the Ag₂₄Cd₇O₃₂ (100) surface (I23, No. 197) was studied in r2SCAN, where its surface energy γ equals 0.97 J/m^2.

the K₃Sc₄Te₈ (001) surface (C2/m, No. 12) was studied in r²SCAN+rVV10, where its surface energy γ equals 0.25 J/m^2.